Computed values

the aqueous oxidation of the Si-Si bond of Si(SiH3)2F-SiH3 (a cluster model of silicon) by H2O2 with HF, 3 further explicit waters, etchant at 1 mol/L, its parts already together, multistep oxidation | LC-ωPBE-D3(BJ)/SMD//B3LYP-D4 (remark: this method missed its lab check) | ΔG of the reactant complex vs. separated reactants (25 °C) 21.4 kJ/mol | Gibbs free energy difference ΔG at 25 °C of transition state 1 (Si-O formation accompanied by H transfer) with respect to the sum of the isolated reactants 47.3 kJ/mol | free energy ΔG of the reaction intermediate referenced to infinitely separated reactants (adduct, 25 °C) 48.3 kJ/mol | free energy of the second transition state (formation of the Si-O bond, cleavage of the Si-Si and O-O bonds and 3 hydrogen transfers) with respect to the isolated reactants at 25 °C 106.2 kJ/mol | G<sub>rel</sub> of the product complex (25 °C, reference: infinitely separated reactants) -488.8 kJ/mol